r2SCAN predicts that Hg2MnZnS2Se2 (P1) (+3% biaxial strain in the (001) plane) has a longest distance from Zn to its first shell of neighbours of 2.516 Å and a strain normal to the (001) plane of -2.482 %.
MACE-MPA-0 (machine-learned potential) predicts that TiRhZn (P-3m1) has a bulk modulus of 154 GPa.
OFR2 gives ordered Sn₀.₂₅Si₀.₇₅ (Pmmn) ((010) in-plane biaxial strain of -2.25%, no out-of-plane cell relaxation) an energy relative to the unstrained cell of 15.72 meV/atom and a mean in-plane stress, positive in tension of -4.733 GPa.
HSE06 gives ordered La₃AsSe₁.₅S₀.₅ (C2) an energy of formation of -2.14 eV per atom.
LDA gives MgLuAlO₄ (Imma) (-1% uniaxial deformation along [010]) a computed smallest direct gap of 3.125 eV.
PET-OMat-S (machine-learned potential) predicts that Zr₂ZnN (R3̄m) has a shear modulus (Hill average) of 71.36 GPa, a Young's modulus (Hill average) of 178.0 GPa, an elastic constant C11 of 249.3 GPa, an elastic constant C12 of 70.11 GPa, an elastic constant C13 of 67.37 GPa and an elastic constant C33 of 166.3 GPa.
SevenNet-l3i5 (machine-learned potential) predicts that K₂SnTeO₆ (R3) has an energy of formation of -1.54 eV per atom.
PBEsol gives ordered Sn₀.₃₇₅Ge₀.₃₇₅Si₀.₂₅ (Pmm2) a shear modulus (Hill average) of 33.33 GPa, a Young's modulus (Hill average) of 84.03 GPa, a Poisson's ratio (Hill average) of 0.261, a Vickers hardness (empirical estimate) of 5.032 GPa, a longitudinal speed of sound in a polycrystal of 4.548 km/s and a transverse speed of sound in a polycrystal of 2.588 km/s.
HSE06 predicts that Hf₃VN₄ (Pmmm) (keeping the Hf₃TiN₄ lattice) has a density of states within about 0.2 eV of the Fermi level of 0.179 states/eV per atom, a spin polarisation near the Fermi level of -14.59 % and a largest spin moment on one atom of 2.092 μB.
r2SCAN+SOC predicts that Sc₆InAgZn₄ (I4/mmm) has a volume of 19.4 Å³ per atom.
PET-OMAD-S+D3(BJ) (machine-learned potential) predicts that ordered Sr₀.₅Ca₀.₅Bi₂O₄ (Cm) (biaxial ε_∥ = -1.2%, (100) plane) has an energy relative to the unstrained cell of 1.199 meV/atom and a mean in-plane stress, positive in tension of -1.060 GPa.
PBEsol predicts that Sn₈PbGe (P4/m) (remark: doubtful: the cell and its end members may not have kept one structure) has an energy of mixing from Sn4Pb and Sn4Ge in the I4/m structure of 6.542 meV/atom.